Calculated properties

BaSr$_{2}$O$_{3}$ in #71 by r²SCAN -> B$_{0}$ 86 GPa